DFT results

## NaSbSe2 (R-3m, #166)
BEEF-vdW results
calculated band gap: 0.75 eV
expt.: NaSbSe2 (Fm-3m): band gap = 1.3 eV (298 K, approximate)

## Ba3STeSe (P2/c), 2 + 2 superlattice
HSE06 results
calculated band gap: 2.52 eV

## TiS2 (I-42d, #122)
PBEsol results
calculated band gap: 1.36 eV
expt.: TiS2 (1T, P-3m1): band gap = 0.17 eV

## ZnSiSb2 (I-42d)
r2SCAN results
calculated band gap: 0.81 eV

## CsAuS2 (P4/mbm, #127)
r2SCAN results
calculated band gap: 1.26 eV

## CaMgSbI, sheet, two layers, turned 180°, I over I
GW (G0W0 from r²SCAN) results
calculated band gap: 2.75 eV

## BaSrAu2P2 (Pmm2), 2 + 2 superlattice
HSE06 results
calculated band gap: 0.00 eV

## Au2Zn3Cu3 (Pmmm, #47), 1 + 1 superlattice
BEEF-vdW results
calculated band gap: 0.00 eV

## PtPdNiAl (Pmmm)
HSE06 results
calculated band gap: 0.00 eV

## MnRhCoAl (F-43m, #216)
HSE06 results
calculated band gap: 0.00 eV

## Cr4Fe2AlGa (Pmmm), 1 + 1 superlattice
SOGGA results
calculated band gap: 0.00 eV

## LaCuHg2 (Cmcm, #63)
HSE06 results
calculated band gap: 0.00 eV